Simulation summary

compound	symmetry	theory	average volume per atom [Å³ per atom]
Li4TiSe4	I-42m	r²SCAN	23.6